DFT results

We ran r2SCAN on SrCa3Pb6Ga2 [R3m] (on the lattice of SrCa3Mg6Ga2) (remark: without LO-TO splitting) and found that its highest Γ-point phonon frequency is 171 cm-1.

We ran PET-OMat-S (machine-learned potential) on KLi2SbSe2S2 [Fmm2] and found that its volume per atom is 26.6 Å3/atom.

When In5AlP5As [P3m1] is calculated with HSE06 (remark: doubtful: it includes the strain energy of another functional's geometry), the ΔE_f is -0.38 eV per atom.

We ran HSE06 on Au2Ge2BiSb [Pm] and found that its calculated VBM–CBM gap is 0.00 eV.

When zinc cadmium nitride (ZnCdN12) [P1] is calculated with PET-MAD-S 1.6 (machine-learned potential), the volume per atom is 15.2 Å3/atom.

We ran r2SCAN on Zr2SiGeO8 [I-4m2] (-1% biaxial strain parallel to (110)) and found that its static dielectric constant is 13.4.

When beryllium zinc telluride (BeZnTe2) [P3m1] (-2.25% biaxial strain parallel to (0001)) is calculated with HSE06, the calculated VBM–CBM gap is 2.35 eV.

When MgCa3O4 [Cmmm] is calculated with r2SCAN, the volume per atom is 12.8 Å3/atom.

When MgPtO3 [R3c] is calculated with PBEsol, the static dielectric constant is 12.3.

We ran HSE06 on the Ag-Cu-Al compound AgCuAl4 [P3m1] (remark: doubtful) and found that its density of states within about 0.2 eV of the Fermi energy is 0.241 states/eV per atom.

When SnGeSeTe [P21/m] (+2% uniaxial deformation along [010], cell otherwise fixed) is calculated with LDA, the E_strain is 2.533 meV/atom and the uniaxial normal stress (compression negative) is 1.504 GPa.

When the Sc-Ru-Ni-Ga compound ScRuNiGa [F-43m] (fixed ScRuNiAl cell) is calculated with r²SCAN+rVV10, the net spin moment is 0.00 Bohr magnetons per atom.

When the Sr-Cu compound SrCu [R-3m] (-3% uniaxial deformation along [0001], cell otherwise fixed) is calculated with HSE06 (remark: without LO-TO splitting), the highest Γ-point phonon frequency is 162 cm-1.

We ran PET-OMAD-S (machine-learned potential) on the Ag-Cu compound Ag3Cu [Pmm2] and found that its ΔE_f is 0.09 eV per atom.

When magnesium cadmium telluride (Mg4CdTe5) [I-4m2] is calculated with r2SCAN, the bulk modulus K is 38 GPa.

When rubidium potassium iodide (Rb3KI8) [Cm] is calculated with PET-OMAD-S (machine-learned potential) (remark: without LO-TO splitting), the highest Γ-point phonon frequency is 156 cm-1.